{"formula": "ordered Mg0.5Cd0.5Te", "sg": "P3m1", "xc": "DFT-PBEsol", "calculated smallest valence-to-conduction band gap at the same k-point [eV]": 1.285}
{"formula": "RbPb2PBr2", "sg": "P-6m2", "case": "+2% biaxial strain in the (0001) plane", "xc": "RPBE", "calculated smallest valence-to-conduction band gap at the same k-point [eV]": 0.263}
{"formula": "SnGeSi2O8", "sg": "Cmm2", "case": "-2% biaxial strain in the (001) plane", "xc": "optB86b-vdW", "calculated smallest valence-to-conduction band gap at the same k-point [eV]": 2.826}
{"formula": "CsICl2", "sg": "R-3m", "case": "+4.5% shear strain between [0001] and [1-100]", "xc": "PBE0@PBE", "calculated smallest valence-to-conduction band gap at the same k-point [eV]": 4.346}
{"formula": "rock-salt CsCl", "sg": "Fm-3m", "xc": "PBE0", "calculated smallest valence-to-conduction band gap at the same k-point [eV]": 6.941, "measured": "CsCl (Pm-3m): band gap 8.3 eV"}
{"formula": "TiO2", "sg": "P42/nmc", "case": "on the lattice of HfO2", "xc": "GW (G0W0 from PBE)", "calculated smallest valence-to-conduction band gap at the same k-point [eV]": 3.189, "measured": "unstrained TiO2 (anatase, I41/amd): smallest direct gap 3.5 eV"}
{"formula": "Rb2TaNbO6", "sg": "Pmm2", "case": "at 5 GPa", "xc": "DFT-r2SCAN", "calculated smallest valence-to-conduction band gap at the same k-point [eV]": 2.590}
{"formula": "TaBiPb2O6", "sg": "R-3", "case": "+1% uniaxial strain along [11-20]", "xc": "HSE06@PBE", "calculated smallest valence-to-conduction band gap at the same k-point [eV]": 2.987}